Calculated properties

Crystal; Case; Functional; Remark; Log10 of the backward rate constant in s⁻¹ (300 °C, per site at unit coverages)
reaction Si3H8* + F* → SiH3SiH2SiH2* + HF* on Si-terminated IrSi(011) (axes b < a < c) precovered with 5.1 F per nm²; slab cell with a surface area of 1.57 nm²; harmonic transition-state theory on rev-vdW-DF2; "this method missed its lab check on clean surfaces' barriers; the barrier may be too high, as the path starts above the reactants' lowest state; the layer rearranges into a higher form than its reference, and a lower one may exist; only an estimate, as no saddle converged; further bonds break past the saddle"; -5.2